Calculated properties

| Compound | Space group | Case | Method | Remark | Result |
|---|---|---|---|---|---|
| FeCl3 | - | Hf(Fe) in a sheet, substituted fraction x = 1/8 | PBE | - | vacuum work function 6.46 eV |
| (10-10)-oriented HgS surface | P6_3mc, #186 | d_slab = 10.8 Å | PBEsol | - | nearest-neighbor distance averaged over all atoms 2.426 angstrom; height difference between the highest and lowest nuclei in the film 10.72 angstrom; shortest nearest-neighbor distance 2.322 angstrom |
| Cd5STe4 | Cm, #8 | V(Cd)^× (site 2 of 5), 30-atom host supercell | r2SCAN | doubtful | total magnetization of the cell 0.442 Bohr magnetons; maximum local spin moment 0.039 Bohr magnetons |
| zinc-blende CdTe | F-43m, #216 | Bi(Cd), substituted fraction x = 1/16 | PET-MAD-S 1.6 (machine-learned potential) | - | energy of substitution 1.67 eV |
| (11-20)-oriented SnGe4SeTe4 surface | R3m, #160 | d_slab = 6.3 Å | r2SCAN | - | calculated E_gap 0.81 eV |
| (100)-oriented Pb2Ru surface | P4_2/mnm, #136 | d_slab = 13.5 Å | r2SCAN+SOC | - | vacuum work function 3.91 eV |
| (11-20)-oriented LiBSe2 surface | P3m1, #156 | d_slab = 3.5 Å | PBE | - | conduction band minimum below the vacuum level 3.32 eV |
| NbTaSc2O8 | Immm, #71 | - | revPBE | - | conduction-band effective mass 0.93 m0 |
| Sb2SeTe2 | P1, #1 | Te(Sb)^× (site 1 of 4), 30-atom host supercell | PBE+D3(BJ) | - | average outward relaxation of the first-neighbor shell around the defect 0.021 angstrom; largest host-atom relaxation distance 0.086 angstrom |
| In2SbAs | P-4m2, #115 | (001) biaxial strain, ε_∥ = +2% | PBE+D3(BJ) | doubtful: the k-points may have missed a band edge, or a crossing of bands | calculated ε(lowest unoccupied) − ε(highest occupied) 0.053 eV |
| GaAl4PSb4 | R3m | (11-20) surface, 8.5 Å film | r2SCAN | - | ionization potential 5.14 eV |
| PtHfSi2 | Pmn2_1, #31 | - | PET-OMat-S (machine-learned potential) | - | B_0 158 GPa |
| Nb4S4Te3Se | - | two-dimensional crystal | PET-MAD-S 1.6 (machine-learned potential) | - | mixing energy relative to isostructural NbSSe and NbSTe sheets 1.669 meV per atom |
| SnZnCdO4 | Imma, #74 | Cd(Sn)^×, 28 atoms per supercell, pure elements as reference | MACE-MPA-0 (machine-learned potential) | - | formation energy 3.59 eV |
| AlGa3N4 | Pm, #6 | C(N) (site 1 of 4), x_C = 6.25% | PBE | doubtful: the moment doesn't fit the electron count, so bands are partly filled on this k-mesh | total magnetization of the cell 0.793 Bohr magnetons; maximum local spin moment 0.160 Bohr magnetons |
| (010)-oriented AlRbO2 surface | Pna2_1, #33 | d_slab = 11.9 Å | HSE06@PBE | - | ionization potential 5.84 eV |